1. 4H-silicon carbide, vanadium incorporated on the Si sublattice complexed with the C vacancy, 4H polytype, charge +1, spin 1, on the hexagonal site of C and the hexagonal site of Si, about C3v symmetry, nucleus: V with 3 C at 2.01 to 2.02 Å, part of the defect and with the most spin: HSE06 (remark: transition-metal guests' couplings missed their lab check; the orbital term is left out, and may be large) isotropic ⁵¹V hyperfine coupling a -42.6 MHz, axial ⁵¹V hyperfine coupling b (A∥ = a + 2b) 4.24 MHz
2. disilicon dinitride oxide (Si2N2O) [No. 36], vanadium incorporated on the Si sublattice, charge -2, spin 3/2, about C1 symmetry, nucleus: V with 1 O at 1.92 Å and 3 N at 2.04 to 2.05 Å, part of the defect and with the most spin: r2SCAN on HSE06 geometries (remark: transition-metal guests' couplings missed their lab check; the orbital term is left out, and may be large) isotropic ⁵¹V hyperfine coupling a -55.7 MHz, axial ⁵¹V hyperfine coupling b (A∥ = a + 2b) 5.45 MHz